DFT results

According to DFT (PBEsol), the (010) InGa3As4 surface (space group Cm) (8.2 Å thin film) has an ionisation energy of 5.18 eV.